Calculated properties

* (001) trirutile Fe2TeO6 surface, 4.5 Å film: PBE+U (remark: not the ground state; doubtful: it includes the strain energy of another functional's geometry) E_surf 1.62 J m⁻²
* (010) Cu2GeSe3 surface (Cc, no. 9), 17.9 Å film: PET-MAD-S 1.6 (machine-learned potential) E_surf 0.41 J m⁻²